{"compound": "Li₂ReBr₆", "space_group": "P3̄1m", "method": "r²SCAN+rVV10", "remark": "not the ground state", "Voigt–Reuss–Hill shear modulus [GPa]": 8.97, "E_VRH [GPa]": 22.74, "elastic stiffness constant C11 [GPa]": 45.87, "elastic stiffness constant C12 [GPa]": 11.69, "elastic stiffness constant C13 [GPa]": 4.49, "elastic stiffness constant C33 [GPa]": 23.57}
{"compound": "ordered Ga₀.₇₅Al₀.₂₅P₀.₂₅As₀.₇₅", "space_group": "P3m1", "system": "+2% biaxial strain in (101̄0), no Poisson relaxation", "method": "CHGNet 0.3.0 (machine-learned potential)", "energy difference ΔE with respect to the unstrained lattice [meV per atom]": 6.324, "average in-plane stress (tensile positive) [GPa]": 2.049}